formula; space group; functional; remark; I₂Br–I₂Cl mixing energy (C2 endmembers as reference) [meV atom⁻¹]
I₄BrCl; C2; HSE06+D3(BJ); doubtful: it includes the strain energy of another functional's geometry; 3.392